First-principles data

1. AcGeSbO₆ (P3̄1c, No. 163): r2SCAN + SOC spin-splitting energy ΔE (VB) 0.00 meV, α (VB spin splitting) 0.00 eV Å, conduction-band spin splitting Δ_c 0.00 meV, k-linear conduction-band spin-splitting coefficient 0.00 eV Å